Simulation summary

Task: estimate the r²SCAN+rVV10 result for Al3NTe3 (space group P4/m).
Answer: volume per atom 31.5 Å3/atom

Q: What does HSE06 give for Ti2TcO6 (space group P2/m)?
A: The calculated lowest direct bandgap is 2.32 eV.

Task: estimate the r2SCAN result for Co₉H₇ (space group P3̄1m).
Answer: ΔHf 0.10 eV atom⁻¹

Q: What does r2SCAN give for VMo (space group Pm-3m)?
A: The magnetic moment is 0.00 μB/atom.

Q: What does r²SCAN+U give for ZrPd₂CoO₆ (space group Pmc2₁) (remark: the magnetic order is undecided)?
A: The magnetic moment is 0.30 μB/atom.

Task: estimate the r²SCAN+DMFT at 600 K with a fixed double counting, paramagnetic result for CoCrYSi₂ (space group P4/nmm) (double counting: fixed, bands: r2scan, kelvin: 600).
Answer: paramagnetic DMFT band gap 0.0 eV and long-time μ_loc (DMFT) 0.96 μB

Q: What does r²SCAN+rVV10 give for AsSe₂ (space group P1̄)?
A: The shear elastic modulus is 8 GPa and the elastic modulus is 19 GPa.

Q: What does r2SCAN give for a (213̄0) slab of Zr₅CSb₃ (space group P6₃/mcm)?
A: The surface energy is 1.20 J m⁻².

Q: What does r2SCAN give for CoBa₂O₄ (space group P2₁/c)?
A: The bulk elastic modulus is 64 GPa.

Q: What does r2SCAN give for Y4MnCoSi4 (space group P21/m)?
A: The shear elastic modulus is 71 GPa and the elastic modulus is 170 GPa.

Task: estimate the r2SCAN result for Y6Fe3Ni (space group Cm).
Answer: largest site-resolved magnetic moment 2.66 μB, magnetization 0.00 T, magnitude of the spin polarization at the Fermi level 0.00 % and lowest energy among non-FM spin configurations, referenced to FM -25 meV per magnetic atom

Q: What does r2SCAN give for RbInGeCl6 (space group P-1)?
A: The calculated lowest direct bandgap is 3.62 eV.

Q: What does r2SCAN give for the (100) surface of Ba4Be3Si20 (space group Pm-3n)?
A: The surface energy is 0.96 J m⁻².

Q: What does r2SCAN give for Co₃ThY (space group Immm)?
A: The shear elastic modulus is 22 GPa and the elastic modulus is 62 GPa.

Q: What does r2SCAN give for NiCdMgCa₄S₇ (space group R3m)?
A: The bulk elastic modulus is 71 GPa.

Task: estimate the G0W0@r²SCAN, before the exciton result for Zn7Be5Si6O24 (space group P1).
Answer: calculated QP gap Eg (G₀W₀, no e–h interaction) 6.90 eV

Task: estimate the r2SCAN result for Sc3FeRu4 (space group P4/mmm).
Answer: ΔHf -0.38 eV atom⁻¹

Q: What does r²SCAN+rVV10 give for Cu₃AgS₈ (space group R3̄)?
A: The bulk elastic modulus is 86 GPa.

Q: What does r²SCAN+rVV10, quasi-harmonic to first order give for SrB₂O₅H₂ (space group P2₁)?
A: The r2SCAN-calculated average linear thermal expansivity at T = 300 K is 10.8 ppm/°C, the mean αL (r²SCAN, 300–1000 K) is 13.0 ppm/°C, the r2SCAN Grüneisen parameter γ at 300 K is 1.10 and the αV BT (300 K, r²SCAN) is 2.70 MPa/K.

Task: estimate the r2SCAN result for half-Heusler MnNiSb (space group F-43m).
Answer: shear elastic modulus 57 GPa and elastic modulus 145 GPa

Task: estimate the r2SCAN result for WAg₂Ba₂Te₅ (space group P1̄).
Answer: mass per unit volume 6.56 g cm⁻³, energy above the lowest-energy combination of other phases 67 meV/atom, crystal binding energy relative to isolated atoms 3.77 eV atom⁻¹ and density of states at the Fermi level 0.07 per eV per atom

Task: estimate the r²SCAN+U result for NiPtGeO5 (space group P-1).
Answer: volume per atom 10.0 Å3/atom

Task: estimate the r²SCAN+rVV10 result for La₂CaAs₂Te (space group P3m1) (remark: the crystal is unstable).
Answer: reaction energy ΔE_rxn for loss of As(s) 2.44 eV per As atom

Task: estimate the r2SCAN result for a (101) slab of BeCo₂ (space group Pnma).
Answer: work function φ 4.52 eV